Simulation summary

* SrThF6 (Fm-3m): DFT (r2SCAN) density 3.568 g/cm³, mean distance to the nearest neighbour 2.260 Å, lattice constant a 9.311 Å, mean distance from the Sr site to its 6 nearest neighbours 2.417 Å